| Formula | Symmetry | Theory | Result |
|---|---|---|---|
| orthorhombic K$_2$CuAs | No. 63 | r²SCAN, of the electrons alone, at long wavelengths | birefringence 0.514 |
| triclinic Al(SCN)S | No. 2 | r²SCAN, of the electrons alone, at long wavelengths | birefringence 0.510; refractive index 2.065 |
| monoclinic barium squarate (BaC$_4$O$_4$) | No. 12 | r²SCAN, of the electrons alone, at long wavelengths | birefringence 0.412; refractive index 1.772 |
| rhombohedral Na$_2$TiWO$_6$ | No. 146 | HSE06, of the electrons alone, at long wavelengths | birefringence 0.363; refractive index 1.897 |
| orthorhombic Na$_2$PdS$_2$ | No. 36 | r²SCAN, of the electrons alone, at long wavelengths | birefringence 0.907; refractive index 2.477 |
| orthorhombic Pb$_4$O$_3$I$_2$ | No. 21 | r²SCAN, of the electrons alone, at long wavelengths | birefringence 0.116; refractive index 2.590 |
| orthorhombic K$_2$PtAs$_2$ | No. 63 | r²SCAN, of the electrons alone, at long wavelengths | birefringence 0.740; refractive index 2.510 |
| hexagonal LiBaP | No. 194 | r²SCAN, of the electrons alone, at long wavelengths | birefringence 0.217; refractive index 2.732 |
| orthorhombic CsHgScSe$_3$ | No. 63 | r²SCAN, of the electrons alone, at long wavelengths | birefringence 0.637; refractive index 2.521 |
| K2PtTe2 | Immm | r²SCAN, of the electrons alone, at long wavelengths | birefringence 1.144; refractive index 2.540 |
| rhombohedral ZnGa$_2$ZrN$_4$ | No. 160 | r²SCAN, of the electrons alone, at long wavelengths | birefringence 0.144; refractive index 2.612 |
| RbAu3Se2 | P-3m1 | r²SCAN, of the electrons alone, at long wavelengths | birefringence 0.367; refractive index 2.564 |